First-principles data

When gaseous BCl2(PH3) (name: dichloro(phosphine)boron) is calculated with ωB97X-D3(BJ), the B-Cl distance (center to ligand) is 1.774 Å, the B-P distance is 1.847 Å, the Cl-B-Cl angle is 123 degrees and the Cl-B-P angle is 118 degrees.
We ran r2SCAN on an O atom (of a hydroxyl; neighbours Zn at 2.08 Å (which has 4 O), Zn at 2.13 Å (5 O), Zn at 2.16 Å (5 O); H at 0.978 Å; 0.98 Å from the defect) at interstitial H (charge -1; as a hydroxyl; nearest metals Zn at 2.3 Å, Zn at 2.4 Å, Zn at 2.8 Å, Zn at 2.8 Å and In at 2.8 Å) in amorphous In-Ga-Zn oxide (In:Ga:Zn = 5:1:6) (remark: such values missed their lab check; a learned potential made the glass; it may ionize in a larger cell; metals trap two of the electrons, and in HSE06 such forms are almost never as stable as charge +1; includes a lasting rearrangement of the glass) and found that its quadrupole coupling C_Q of ¹⁷O is -5.29 MHz and its field-gradient asymmetry η is 0.42.
We ran HSE06+rVV10 on r2SCAN+rVV10 geometries on one Mo atom on a free-standing 1H-WS₂ sheet with an isolated W vacancy (remark: the same calculation in r2SCAN+rVV10 missed its lab check) and found that its binding energy (at its deepest site, against the free atom, positive if bound) is 13.76 eV and its energy relative to an adatom on the pristine sheet (at its deepest site) is -12.97 eV.
When non-polar orthorhombic (Pbcn) HfO2 with uncompensated vacancies on 3.12% of the O sites (no external stress, supercell composition Hf₃₂O₆₂) is calculated with r2SCAN+rVV10 (remark: not checked against measurements), the energy relative to the polar Pca21 phase is 93.5 meV per formula unit.
We ran PBE0-D3(BJ)//ωB97X-D3(BJ) on the gas-phase dissociation MgCpBr → MgCp + Br (remark: not checked against measurements) and found that its bond dissociation energy at 0 K is 4.19 eV.
When the net reaction Ni(CO)₄ → Ni + 4 CO (solid Ni, gas-phase Ni(CO)₄ and CO) is calculated with optB88-vdW//rev-vdW-DF2 (remark: this method missed its lab check, putting depositions too far uphill), the electronic reaction energy is 2.76 eV, the reaction free energy with each gas at 1 bar (200 °C) is 0.60 eV, the reaction free energy with each gas at 1 bar (300 °C) is 0.19 eV and the reaction free energy with each gas at 1 bar (400 °C) is -0.21 eV.
We ran transition-state theory on optB88-vdW//r2SCAN+rVV10 on RuO4 adsorbed on a full inhibitor layer of pyridine (bound by pyridine → C5H4N* + ½ H2; 4.7 per nm²) on clean Cu(111) surface (surface cell area 1.48 nm², p = 10 Pa) (remark: not checked against measurements; the inhibitors move aside, over an unknown barrier; with estimated vibrations) and found that its log10 of the equilibrium fractional coverage by the intact molecule, ignoring reactions (250 °C) is 0.0.
We ran r2SCAN+rVV10//rev-vdW-DF2 on the COOH/Mo(321) adsorption system (remark: the same calculation in rev-vdW-DF2 missed its lab check) and found that its formation energy (against H2O(g), CH4(g) and H2(g)) is 0.41 eV.
We ran harmonic transition-state theory on r2SCAN+rVV10//rev-vdW-DF2 on the reaction NH₂* + O* → NH* + OH* on Al-terminated RuAl(100) (remark: the same calculation in rev-vdW-DF2 missed its lab check on barriers; a lower minimum lies just before the saddle) and found that its log10 of the forward rate constant in s⁻¹ (200 °C, per site at unit coverages) is 7.7, its log10 of the forward rate constant in s⁻¹ (300 °C, per site at unit coverages) is 8.7 and its log10 of the forward rate constant in s⁻¹ (400 °C, per site at unit coverages) is 9.4.
We ran LAK ΔSCF on r2SCAN geometries on a Ga atom (neighbours O at 1.79, 1.87, 1.87, 2.03 and 2.22 Å; nearest metal Ga at 3.11 Å) in amorphous Ga-Zn oxide (Ga:Zn = 5:1) (defect-free, quenched sample 1) (remark: not checked against measurements; a learned potential made the glass) and found that its core-level Ga 2p binding-energy shift (relative to its element's mean in the defect-free film) is -0.41 eV.
We ran HSE06 on r2SCAN geometries on a Ga atom (bonded to 4 O; 3.05 Å from the defect) at an O vacancy (charge +2; the missing O was bonded to 2 In and 2 Zn; nearest metals Zn at 1.6 Å, Zn at 1.9 Å, In at 2.5 Å, In at 2.6 Å and Ga at 3.0 Å) in amorphous phase of InGaZnO₄ (270 K/ps quench) (remark: such values missed their lab check; a learned potential made the glass; includes a lasting rearrangement of the glass) and found that its quadrupole coupling C_Q of ⁷¹Ga is 13.2 MHz.
We ran PBEsol on r2SCAN geometries on slip by 1/6[112̄] on the (111) plane in Pt (space group #225) (ε⊥ = +3% (tension positive), energies as enthalpies at the resulting constant normal stress) (remark: not checked against measurements) and found that its fault energy after the whole slip (relaxed only along the normal) is 250 mJ/m².